{"formula": "bare monoclinic ZrO2(001)", "case": "ordered monolayer of the thiol C4H10S (R-SH → RS* + H*, R = butyl, H* on a surface anion), 3.73 molecules per nm², 1 per cell", "xc": "rev-vdW-DF2", "remark": "this kind of calculation missed its lab check", "monolayer thickness (from the uncoated surface's top atom to the molecules', not counting H) [Å]": 4.7}
{"formula": "clean NiAl(110)", "case": "ordered monolayer of the carboxylic acid C19H38O2 (R-COOH → RCOO* + ½ H2, R = octadecyl), 4.33 molecules per square nanometre, with 1 in the computational cell", "xc": "rev-vdW-DF2", "remark": "this kind of calculation missed its lab check", "monolayer thickness (from the uncoated surface's top atom to the molecules', not counting H) [Å]": 20.1}